Simulation summary

- gas-phase dissociation RuI2(CO)3⁺ (rearranged) → RuI2(CO)2⁺ + CO: ωB97M-V//ωB97X-D3(BJ) (remark: not checked against measurements) dissociation energy at 0 K 1.55 eV
- nitrogen vacancy (V_N) in the vicinity of the Si2N2O/Si(001) interface, 4.6 Å into the amorphous Si2N2O from interface 2, at a site bonded to 3 Si: HSE06 (remark: one site in one model) total spin moment in charge state +1 0.00 μ_B, smallest Si-Si interatomic distance across the vacant site (charge state +1) 2.27 Å
- gas-phase dissociation AlH(iBu) → Al(iBu) + H: PBE0-D3(BJ)//ωB97X-D3(BJ) (remark: not checked against measurements) bond dissociation energy (BDE) at 0 K 2.08 eV
- initially bare NiSi(010), in the setting Pnma, whose b is the shortest axis, after adsorbing 14.2 F per nm², 1.13 nm² cell: r²SCAN+rVV10 (remark: a rebuilt layer, which a real surface needn't reach; the starting surface has a lower form) mean QTAIM (Bader) atomic charge in the starting surface, surface Ni subsequently bonded to 2 added F -0.53 e, average Bader charge on surface Ni atoms with 2 added F, after surface modification -0.08 e, average initial length of the Ni–Si back bonds left unbroken by the modification, for surface Ni atoms that bond to 2 added F 2.219 Å, mean Ni–Si back-bond length after modification, intact back bonds of surface Ni bonded to 2 added F 2.325 Å